DFT results

Within r2SCAN meta-GGA, the (001) surface of CoNiSi (C2/m) (remark: perhaps lowered by a distortion) is found to have a surface energy γ of 2.0 J/m2.
the (110) Ni$_{2}$ZrAl surface (Fm-3m, no. 225) (no spin) was studied in r2SCAN meta-GGA, where its work function equals 3.9 eV.
Within r2SCAN meta-GGA, TiTc2Se (P4/nmm) is found to have a formation energy from the elements of -0.5 eV atom⁻¹.
LuTh$_{2}$H$_{6}$ (I4/mmm, no. 139) (spin-orbit: if heavy) was studied in the bands' velocities (r2SCAN, with PBEsol's spin-orbit correction), where its r2SCAN plasma frequency equals 3.33 eV.
the (10-14) Cu$_{2}$GaAlO$_{4}$ surface (R-3m, no. 166) was studied in r2SCAN meta-GGA, where its surface energy γ equals 0.9 J/m2.
Within r2SCAN+U, CoAuO$_{2}$ (P6$_{3}$/mmc, no. 194) is found to have a density of 10.88 g/cm³ and an E$_{hull}$ (compound itself excluded from the hull) of -37 meV/atom.
Lu$_{2}$Sn$_{4}$O$_{7}$ (P2$_{1}$, no. 4) was studied in an independent-particle absorption spectrum (r2SCAN, shifted to HSE06's gap), where its calculated offset of the absorption edge above E$_{g}$ equals 0.08 eV, its birefringence value (Δn) at λ = 589 nm equals 0.089 and its real refractive index (589 nm) equals 2.53.
Within r2SCAN+D4, ThPo$_{2}$Te$_{3}$ (Cmcm, no. 63) is found to have a bulk modulus B$_{0}$ of 17 GPa.
Within HSEsol, RhSiTe (P2$_{1}$/c, no. 14) is found to have an ε$_{s}$ of 24.
Na$_{3}$NdBi (P4/nmm, no. 129) was studied in r2SCAN meta-GGA (remark: 4f moments left out), where its net magnetic moment μ equals 0.0 μ_B/atom.
Within r2SCAN+rVV10, SrBr$_{2}$·6H$_{2}$O (P321, no. 150) is found to have a net magnetic moment μ of 0.0 μ_B/atom.
Within HSE06 hybrid DFT, AgInAl4Te8 (C2) is found to have a calculated E$_{g}$ of 1.2 eV.